Computed values

formula & space group & system & theory & remark & result \\
\hline
Rb₂AgTlI₄ & P2/m & in the Rb₂KTlI₄ lattice & HSE06 hybrid DFT & without LO-TO splitting & ω_max(Γ) 126 1/cm \\
MgLa₂SiO₆ & I4/m & ε_biax = +2.4% in the (001) plane, all other strains zero & r2SCAN meta-GGA & - & mean nearest-neighbour (NN) spacing 1.981 Å; minimum first-shell coordination distance d_min of Si 1.787 Å; distance from silicon to the furthest atom in its first coordination sphere 1.831 Å \\
Au2PtIn & I4/mmm & - & DFT (PBEsol) & - & softest optical mode frequency at q = 0 (negative if unstable) 55.39 1/cm; phonon-limited in-plane resistivity ρ_ab at 300 K 11.69 μΩ·cm; phonon-induced electrical resistivity in the c direction at 300 K 12.06 μΩ·cm; e-ph coupling constant 0.486; electron mean free path (EMFP) at 300 K 8.714 nm \\
L12 Ni₃Ge & - & +0.8% axial strain in the [111] direction & r2SCAN meta-GGA & - & DOS near E_F (about ±0.2 eV) 0.586 states/eV per atom; average v_F 1.512 10⁵ m/s; strain energy 0.666 meV per atom; uniaxial stress (+ tensile, − compressive) 2.377 GPa \\
InGaAl₂N₃P & Pm & - & r2SCAN meta-GGA & - & softest optical mode frequency at q = 0 (negative if unstable) 50.80 1/cm \\
SrZrAg₂Zn₂ & P3̄m1 & - & DFT (PBEsol) & - & softest optical mode frequency at q = 0 (negative if unstable) 74.82 1/cm; phonon-limited in-plane resistivity ρ_ab at 300 K 23.19 μΩ·cm; phonon-induced electrical resistivity in the c direction at 300 K 122.6 μΩ·cm; e-ph coupling constant 0.429; electron mean free path (EMFP) at 300 K 5.203 nm \\
Pb₂MgSnSe₄ & P2/m & +2.25% axial strain in the [010] direction & CHGNet 0.3.0 (machine-learned potential) & - & mean atomic volume 27.2 Å³ per atom \\
TiSnPtSe₆ & P312 & P = 1.5 GPa & optB88-vdW & - & softest optical mode frequency at q = 0 (negative if unstable) -77.13 1/cm \\
CrIr₃ & P2/m & - & HSE06 hybrid DFT & not the ground state & computed VBM–CBM gap 0.00 eV \\
SiS₂ & Pna2₁ & +0.75% (001) biaxial strain & DFT (PBEsol) & - & strain energy 0.483 meV per atom; mean biaxial stress (tension positive) 0.472 GPa \\
Ga₂S₂Te & I4₁md & -0.75% (110) biaxial strain & DFT (PBEsol) & - & softest optical mode frequency at q = 0 (negative if unstable) 47.11 1/cm; mean electronic dielectric constant ε_∞ 6.910; direction-averaged n(0) 2.629 \\
Li₂LaAlO₄ & I4̄2m & +2.4% (110) biaxial strain & optB88-vdW & - & mean atomic volume 11.8 Å³ per atom \\